We ran r2SCAN on Pb substituting for Ti (site 3 of 5) in Ti5Cr2C2N5 [R3m] (20% Pb) and found that its DOS within ~0.4 eV of E_F is 0.243 states/eV per atom, its spin polarisation near the Fermi level is 11.62 %, its cell spin magnetic moment is 5.067 μB and its largest on-site spin moment is 2.694 μB. We ran AM05 on Cd_Ga (site 1 of 2) in trigonal GaMg2 [P31c] (1 of 18 replaced) and found that its DOS within ~0.4 eV of E_F is 0.342 states/eV per atom. When Sr2AgGe2 [C2/m] is calculated with WC, the DOS within ~0.4 eV of E_F is 0.386 states/eV per atom. We ran MS0 on hexagonal Al3NiPd2Zr3 [P-62m] and found that its DOS within ~0.4 eV of E_F is 0.511 states/eV per atom. When neutral Au_Bi in monoclinic AgAuBiSe3 [P21/m] (24-site supercell) is calculated with r2SCAN, the DOS within ~0.4 eV of E_F is 0.429 states/eV per atom. When trigonal As2CaNi2Y [P-3m1] is calculated with r2SCAN, the DOS within ~0.4 eV of E_F is 0.486 states/eV per atom. When monoclinic Fe4Ni8Y [C2/m] is calculated with HISS, the DOS within ~0.4 eV of E_F is 0.157 states/eV per atom, the spin polarisation near the Fermi level is 45.92 % and the largest on-site spin moment is 3.430 μB. When Zn_In in tetragonal InRu2Y3 [P4/mmm] (1 of 4 replaced) is calculated with PBEsol, the DOS within ~0.4 eV of E_F is 0.566 states/eV per atom. When Sr2Au6AgZn [C2/m] is calculated with HISS, the DOS within ~0.4 eV of E_F is 0.300 states/eV per atom. When Ca2Rh2In7Sn [Cm] (far pair) is calculated with r²SCAN+rVV10, the DOS within ~0.4 eV of E_F is 0.237 states/eV per atom. We ran PBEsol on a NiAs-type AlP(11-20) slab [P63/mmc] (10.7 Å thin film) and found that its DOS within ~0.4 eV of E_F is 0.207 states/eV per atom. We ran HSEsol on monoclinic AgAl5Ti [Cm] and found that its DOS within ~0.4 eV of E_F is 0.342 states/eV per atom.